Calculated properties

- Zr3Ti2VPd2 (C2): PBEsol+DMFT largest lasting moment of a d shell in the paramagnet 1.139 μB, largest instantaneous moment of a d shell 2.262 μB, mass enhancement of the quasiparticles 1.396
- MgY2Se4 (C2): hybrid DFT (HSE06) calculated band gap 3.2 eV
- Ta6V2Pd (Immm), +1.5% uniaxial strain along [010]: DFT (r2SCAN) lattice constant a 3.278 Å, lattice constant b 9.613 Å, lattice constant c 9.556 Å, density 14.27 g/cm³, mean distance to the nearest neighbour 2.755 Å, shortest distance from Ta to its first shell of neighbours 2.745 Å
- BC8 Ge: PET-MAD-S 1.6 (machine-learned potential) (remark: without LO-TO splitting) highest zone-center phonon 248 cm⁻¹; vs experiment: Ge (diamond type, Fd-3m): highest zone-centre phonon = 301 cm⁻¹ (Raman scattering)
- Pb2CdSnS4 (R3m): SCAN (remark: doubtful: it includes the strain energy of another functional's geometry) formation energy -0.6 eV per atom
- Pd9Pb2Ge (P-3m1): PET-OMat-S (machine-learned potential) lowest optical phonon at the zone centre (negative if imaginary) -38.33 cm⁻¹
- Y3NbO7 (Cmcm), +1.6% biaxial strain in the (001) plane: hybrid DFT (HSE06) lattice constant a 10.68 Å, lattice constant b 7.416 Å, lattice constant c 7.379 Å, density 5.362 g/cm³, mean distance to the nearest neighbour 2.091 Å, shortest distance from Nb to its first shell of neighbours 1.932 Å
- HfFe4Al8 (I4/mmm), at 2.5 GPa: DFT (r2SCAN) (remark: doubtful) orbital moment of the most magnetic element 0.048 μB
- Cd3HgTe4 (Fmm2), -0.75% uniaxial strain along [110]: hybrid DFT (HSE06) lattice constant a 9.279 Å, lattice constant b 9.205 Å, lattice constant c 13.21 Å, density 6.173 g/cm³, mean distance to the nearest neighbour 2.838 Å, shortest distance from Cd to its first shell of neighbours 2.837 Å
- In3GaN4 (P3m1): DFT (r2SCAN) (remark: without LO-TO splitting) highest zone-center phonon 669 cm⁻¹
- HfTiVTe6 (P3m1): r2SCAN+rVV10 volume 28 Å³ per atom
- La2GeBr2 (P-3m1): vdW-DF-C09 (remark: without LO-TO splitting) highest zone-center phonon 185 cm⁻¹